Simulation summary

| compound | space group | system | theory | ΔE_f [eV atom⁻¹] |
|---|---|---|---|---|
| ordered Ga0.5Al0.5N | P3m1, trigonal | P3m1 atomic arrangement with 12% mixed pairs | DFT-PBEsol | -1.07 |